First-principles data

According to DFT-r2SCAN, a Pb substitutional on Ti (Pb_Ti) (site 2 of 2) in ordered Hf0.25Ti0.75N (Cmmm) (dopant: Pb, 16.7%) has a density of states N(E) averaged over approximately E_F ± 0.4 eV of 0.480 states/eV per atom.
According to DFT (LDA), a Zr substitutional on Bi (Zr_Bi) in BiNbLi2O6 (R3) (1 out of 4) (remark: doubtful) has a substitutional energy of -6.46 eV.